NiFeB (No. 46) (external pressure of 8 GPa) was studied in PET-OMat-S (machine-learned potential), where its mean atomic volume equals 9 Å³ per atom.
Within PBEsol, Bi₂NiFe (No. 65) (-1.2% axial strain in the [100] direction) is found to have a mean atomic volume of 19 Å³ per atom.
SbFeO₃ (No. 161) ((0001)-plane biaxial strain: +0.5%) was studied in PET-OMat-S (machine-learned potential), where its mean atomic volume equals 14 Å³ per atom.
Within PW91, LiCuCl2 (R-3m) (at 3 GPa) is found to have a mean atomic volume of 16 Å³ per atom.